We ran r2SCAN on BaLaCu4O8 (Pmmm) and found that its ΔEf is -1.62 eV atom⁻¹. When EuIr2Si2 (P4/nmm) is calculated with r2SCAN, the G-modulus is 61 GPa and the E is 164 GPa.